Simulation summary

r2SCAN gives La2CrVO6 in P21/c a maximum on-site magnetic moment of 2.30 μ_B, a μ0M of 0.10 T and a lowest energy among non-FM spin configurations, referenced to FM of -64 meV per magnetic atom.
r2SCAN+rVV10 gives ZrTiF6 in Fm-3m a maximum on-site magnetic moment of 1.27 μ_B and a μ0M of 0.00 T.
r2SCAN predicts that TiFeCo4Ge2 in R-3m has a maximum on-site magnetic moment of 3.09 μ_B, a μ0M of 0.98 T, a magnitude of the spin polarisation P at the Fermi energy of 100 % and a lowest energy among non-FM spin configurations, referenced to FM of 52 meV per magnetic atom.
r2SCAN gives TiFe2Al5 in I4/mmm a maximum on-site magnetic moment of 2.47 μ_B, a μ0M of 0.46 T, a magnitude of the spin polarisation P at the Fermi energy of 53 % and a lowest energy among non-FM spin configurations, referenced to FM of 7.8 meV per magnetic atom.
PBE gives NiMnCr2O6 in R3 a maximum on-site magnetic moment of 2.53 μ_B.
r2SCAN+U gives T′-La4Ni3O8 a maximum on-site magnetic moment of 1.39 μ_B, a μ0M of 0.00 T and a lowest energy among non-FM spin configurations, referenced to FM of -64 meV per magnetic atom.
r2SCAN predicts that CrAl8 in P-31m has a maximum on-site magnetic moment of 2.82 μ_B, a μ0M of 0.00 T, a magnitude of the spin polarisation P at the Fermi energy of 0.0 % and a lowest energy among non-FM spin configurations, referenced to FM of -89 meV per magnetic atom.
r2SCAN predicts that Ag3P2O7 in Cmm2 has a maximum on-site magnetic moment of 0.31 μ_B, a μ0M of 0.00 T and a lowest energy among non-FM spin configurations, referenced to FM of -25 meV per magnetic atom.